Calculated properties

We ran r2SCAN+rVV10 on Ba$_{4}$Pu$_{2}$HfO$_{10}$ (space group P2$_{1}$/c) (remark: the magnetic order is undecided) and found that its magnetization M is 0.00 μB/atom.